{"formula": "AlInSbBi", "sg": "Pmm2", "case": "-2.4% biaxial strain in the (010) plane", "xc": "DFT-HSE06", "calculated smallest direct gap [eV]": 0.245}
{"formula": "KMg4Sb3", "sg": "R-3m, no. 166", "case": "+1% biaxial strain in the (0001) plane", "xc": "GW (G0W0@r²SCAN)", "calculated smallest direct gap [eV]": 1.697}